When Al on Si's site next to C on Si's site in beta-Si3N4 [P63/m] (charge 0, C1 symmetry) is calculated with r²SCAN, the average distance between the defect C atom and 3 neighboring N atoms is 1.388 Å and the net spin magnetic moment is 1 μ_B.
When a vacancy–H defect pair (Vac_As–H_i) in GaAs (gallium arsenide) (charge +1, spin 1/2, about Cs symmetry, nucleus: H with 1 Ga at 1.60 Å, part of the defect, 2.79 Å from the atom with the most spin) is calculated with r2SCAN on HSE06 geometries (remark: this charge is never the stable one), the ¹H isotropic hyperfine coupling constant is 25.9 MHz, the ¹H anisotropic hyperfine constant b (A∥ = a + 2b) is 5.24 MHz and the Voronoi spin population of the atom is 0.090 electrons.
When the reaction CH3* + H* → CH4(g) (recombinative desorption) at two neighbouring top atoms (Ga-CH3 and Ga-H) on otherwise H-passivated GaN(0001) slab in which one Si replaces the nearest like top-layer atom not bonded to the reactive site (0.75 ML H coverage, 1.05 nm² surface cell) is calculated with HSE06-D3(BJ)//r2SCAN+rVV10 (remark: r2SCAN+rVV10 missed its lab check on barriers), the activation energy Ea is 2.81 eV and the reverse activation barrier measured from the adsorbed final state is 0.55 eV.
We ran ωB97M-V//ωB97X-D3(BJ) on the gas-phase dissociative ionization e⁻ + ZrHCl3 → ZrHCl2⁺ + Cl + 2 e⁻ (remark: not checked against measurements) and found that its reaction threshold energy from thermochemistry at 0 K is 12.73 eV.
When the aqueous binding of C2O4²⁻ to [Zn(H2O)6]²⁺ yielding [Zn(C2O4)(H2O)4] + 2 H2O (ligand, in any protonation state: oxalate) is calculated with r2SCAN-D4/SMD//B3LYP-D4 with no outer waters (remark: the same calculation in ωB97M-V/SMD missed its lab check; the method's mean absolute error on like measurements is 8.8 log units), the log₁₀ K_bind (25 °C) is 13.2.
We ran harmonic transition-state theory on RPBE//rev-vdW-DF2 on CH3NH* → CH3N* + H* on Rh(111) and found that its log10 k_fwd (s⁻¹) at 200 °C is 5.3, its log10 k_fwd (s⁻¹) at 300 °C is 6.7, its log10 k_fwd (s⁻¹) at 400 °C is 7.8 and its log10(k_rev/s⁻¹) at 300 °C, per site at unit coverages is 1.6.
When a Cl atom (bonded to Si, and to Si of the surface) of intact adsorbed Si2Cl6 on bare (100)-oriented silicon surface with asymmetric dimers in a primitive (2×2) pattern (surface concentration Γ = 0.85 nm⁻²) is calculated with HSE06 ΔSCF on r2SCAN+rVV10 geometries (remark: its lab check passed, but had no case like this; at best metastable, as a reacted form is lower), the Cl 2p3/2 core-electron binding energy (CEBE) from the adsorbate-free substrate's vacuum level on a scale anchored to one measured line is 205.03 eV.
When the gas-phase reaction Si(iBu)(OMe)3 → Si(OMe)3 + iBu is calculated with a collision-limit estimate on ωB97M-V//PBE0-D3(BJ) (remark: not checked against measurements), the log₁₀ of the upper-bound high-pressure-limit rate coefficient in s⁻¹ at 200 °C is -23.7, the log₁₀ of the upper-bound high-pressure-limit rate coefficient in s⁻¹ at 300 °C is -16.0 and the log₁₀ of the upper-bound high-pressure-limit rate coefficient in s⁻¹ at 400 °C is -10.5.
We ran optB88-vdW//rev-vdW-DF2 on Ir(CH2CCH2)(CO)3 on the (111) surface of iridium (remark: the same calculation in rev-vdW-DF2 missed its lab check; some starts fell apart, so it may be short-lived) and found that its formation energy w.r.t. Ir(s) + CH4(g) + H2O(g) + H2(g) is 5.82 eV.
We ran r²SCAN on a Zn atom (bonded to 4 O; 3.51 Å from the defect) at an O vacancy (charge +2; the missing O was bonded to 2 Ga and 2 Zn; nearest metals Ga at 2.1 Å, Zn at 2.4 Å, Zn at 2.8 Å, Ga at 3.0 Å and Zn at 3.4 Å) in amorphous GaZnO_x (Ga/Zn = 1/2) (remark: not checked against measurements; a learned potential made the glass; includes a lasting rearrangement of the glass; without the cell's charged background, about 0.2 eV higher per unit of positive charge; with the core hole its sign may differ) and found that its initial-state chemical shift of the Zn 1s binding energy from its mean in the defect-free film is -0.26 eV and its initial-state chemical shift of the Zn 1s XPS binding energy from the same atom's defect-free value is 0.04 eV.
When the gas-phase dissociative ionization e⁻ + MoCl(NCMe) → MoCl⁺ + MeCN + 2 e⁻ (NCMe: acetonitrile) is calculated with PBE0-D3(BJ)//ωB97X-D3(BJ) (remark: not checked against measurements; a ground state's spin is unsure), the reaction threshold energy from thermochemistry at 0 K is 9.62 eV.
When the reaction O-Zr(C5H5)(NMe2)2* + NH3 → O-Zr(C5H5)(NH2)(NMe2)* + HNMe2 (co-reactant's ligand exchange; following O-H* + ZrCp(NMe2)3 → O-Zr(C5H5)(NMe2)2* + HNMe2; the grafted Zr is bonded to one O of the surface) on hydroxylated (101) surface of α-cristobalite SiO2, 4.9 OH nm⁻², all single silanols (cell cross-section 1.63 nm² parallel to the surface) is calculated with rev-vdW-DF2//r2SCAN+rVV10 (remark: r2SCAN+rVV10 missed its lab check on barriers; a barrierless path may exist; a higher saddle may lie on the way; a lower path may exist; other bonds change too), the Ea (relative to an intermediate) is 1.25 eV, the transition state energy with respect to the isolated reactants is -0.04 eV, the reverse barrier relative to an intermediate state is 0.29 eV and the overall energy barrier including desorption (largest rise from any state to a later one) is 1.53 eV.
We ran RPBE//r2SCAN+rVV10 on the reaction Fe* + 2 Cl* → Fe vacancy + FeCl2(g) at a top Fe atom (originally bonded to 5 Cl) on FeCl2(10-14) slab (simulation cell with a 1.50 nm² cross-section parallel to the surface) (remark: not checked against measurements; includes a rearrangement of the surface; its electronic state is in doubt; the vacancy's form may be peculiar to r2SCAN+rVV10) and found that its E_des(etch product) is 0.19 eV.
We ran rev-vdW-DF2 on a stack of two oppositely oriented PtS2 monolayers halfway between the AbC AcB and AbC BaC arrangements (stacking read from the bottom up, capitals denote anions, perpendicular displacement field D/ε0, positive from bottom to top, ions clamped) (remark: not checked against measurements) and found that its energy relative to AbC AcB stacking in an applied field of 2 V/nm is 26.42 meV per unit cell.
When wurtzite GaN with Sc on 50% of the cation sites ((0001) film at -3% biaxial strain, one quasi-random Ga24Sc24N48 cell) is calculated with r²SCAN (remark: not checked against measurements), the static k value perpendicular to the c-axis at fixed strain is 10.74 and the static k value along c at fixed strain is 12.79.
When the gas-phase dissociative ionization e⁻ + WF2Cl4 → WFCl4 + F⁺ + 2 e⁻ is calculated with B2GP-PLYP-D3(BJ)//ωB97X-D3(BJ) (remark: not checked against measurements), the reaction threshold energy from thermochemistry at 0 K is 21.37 eV.